Compound	Space group	experimental value	Method	Calculated band gap [eV]
FeAsSe	P21, No. 4	FeAsSe (arsenopyrite type, P21/c): band gap 0.6 eV (ceramic, thermal gap, from resistivity at 600-900 K, resistivity vs temperature)	HSE06 hybrid DFT	1.6